Calculated properties

Crystal  Symmetry  Theory  Result
ordered W0.25Mo0.75Te2  Imm2, No. 44  SOGGA  hole effective mass (harmonic mean over directions) 1.480 mₑ
PtRhB2  F222  r2SCAN meta-GGA  mean density of states in a window of roughly ±0.4 eV centred on EF 0.444 states/eV per atom; highest Gamma-point phonon wavenumber of the calculated cell 796.2 cm^-1